First-principles data

An In atom (bonded to 4 O; to 5 O without the defect; 2.44 Å from the defect) at an O vacancy holding one H (charge +1; as H on metal; the missing O was bonded to 2 In and 2 Ga; nearest metals Ga at 1.9 Å, Ga at 2.2 Å, In at 2.4 Å, In at 2.4 Å and Zn at 3.5 Å) in amorphous In-Ga-Zn oxide (In:Ga:Zn = 2:3:1) was studied in HSE06 on r2SCAN geometries (remark: such values missed their lab check, which had only other elements; a learned potential made the glass), where its ¹¹⁵In quadrupolar coupling constant C_Q equals 424 MHz.